crystal	system	functional	remark	initial-state In 1s binding-energy shift (relative to its element's mean in the defect-free film) [eV]	initial-state In 1s binding-energy shift (relative to the same atom without the defect) [eV]
amorphous In-Zn oxide (In:Zn = 5:1)	In atom (bonded to 5 O; 2.68 Å from the defect) at interstitial H (charge +1; as a hydroxyl; nearest metals In at 2.6 Å, In at 2.7 Å, In at 2.7 Å, In at 2.8 Å and In at 2.8 Å)	r²SCAN	not checked against measurements; a learned potential made the glass; without the cell's charged background, about 0.2 eV higher per unit of positive charge; with the core hole its sign may differ	-0.19	0.25
In₂O₃ in the amorphous phase	In atom (bonded to 5 O; to 6 O without the defect; 3.97 Å from the defect) at interstitial H (charge -1; as a hydroxyl; nearest metals In at 2.3 Å, In at 2.7 Å, In at 2.7 Å, In at 2.8 Å and In at 3.1 Å)	r²SCAN	not checked against measurements; a learned potential made the glass; it may ionize in a larger cell; metals trap two of the electrons, and in HSE06 such forms are almost never as stable as charge +1; includes a lasting rearrangement of the glass; without the cell's charged background, about 0.2 eV higher per unit of positive charge; with the core hole its sign may differ	0.12	-0.12
amorphous indium-zinc oxide (2:1 In:Zn)	In atom (bonded to 5 O; to 6 O without the defect; 2.37 Å from the defect) at an O vacancy holding one H (charge -1; as H on metal; the missing O was bonded to 4 In; nearest metals In at 1.7 Å, In at 2.4 Å, In at 2.5 Å, In at 2.5 Å and Zn at 2.8 Å)	r²SCAN	not checked against measurements; a learned potential made the glass; it may ionize in a larger cell; metals trap two of the electrons, and in HSE06 such forms are almost never as stable as charge +1; includes a lasting rearrangement of the glass; without the cell's charged background, about 0.2 eV higher per unit of positive charge; with the core hole its sign may differ	0.12	0.28
amorphous In-Ga-Zn-O (In:Ga:Zn = 1:2:1)	In atom (bonded to 6 O; to 5 O without the defect; 3.97 Å from the defect) at an O vacancy holding two H (charge 0; as two H on metals; the missing O was bonded to 2 Ga and 1 Zn; nearest metals Zn at 1.7 Å, Ga at 1.9 Å, Ga at 2.1 Å, Ga at 3.1 Å and Zn at 3.3 Å)	r²SCAN	not checked against measurements; a learned potential made the glass; with the core hole its sign may differ	0.23	-0.15
amorphous indium-gallium oxide (1:5 In:Ga)	In atom (bonded to 6 O; 2.92 Å from the defect) at interstitial H (charge +1; as a hydroxyl; nearest metals Ga at 2.5 Å, Ga at 2.6 Å, In at 2.8 Å, Ga at 2.8 Å and In at 2.9 Å)	r²SCAN	not checked against measurements; a learned potential made the glass; without the cell's charged background, about 0.2 eV higher per unit of positive charge; with the core hole its sign may differ	-0.12	0.32
amorphous indium-gallium oxide (1:2 In:Ga)	In atom (bonded to 5 O; to 6 O without the defect; 2.50 Å from the defect) at an O vacancy (charge 0; the missing O was bonded to 2 In and 1 Ga; nearest metals Ga at 1.4 Å, In at 2.1 Å, In at 2.5 Å, Ga at 2.9 Å and Ga at 3.3 Å)	r²SCAN	not checked against measurements; a learned potential made the glass; with the core hole its sign may differ	-0.38	0.33
amorphous In-Ga-Zn-O (In:Ga:Zn = 4:1:1)	In atom (bonded to 5 O; 3.98 Å from the defect) at an O vacancy holding one H (charge +1; as H on metal; the missing O was bonded to 3 In; nearest metals In at 2.1 Å, In at 2.2 Å, In at 2.2 Å, In at 3.0 Å and In at 3.5 Å)	r²SCAN	not checked against measurements; a learned potential made the glass; without the cell's charged background, about 0.2 eV higher per unit of positive charge; with the core hole its sign may differ	0.18	0.11
amorphous InGaZnO₄ cooled from the melt at 3 K/ps	In atom (bonded to 6 O; 3.71 Å from the defect) at an O vacancy holding one H (charge -1; as H on metal; the missing O was bonded to 2 Ga and 2 Zn; nearest metals Ga at 1.6 Å, Zn at 1.7 Å, Zn at 2.0 Å, Ga at 2.5 Å and Zn at 3.4 Å)	r²SCAN	not checked against measurements; a learned potential made the glass; it may ionize in a larger cell; metals trap two of the electrons, and in HSE06 such forms are almost never as stable as charge +1; without the cell's charged background, about 0.2 eV higher per unit of positive charge; with the core hole its sign may differ	0.11	-0.14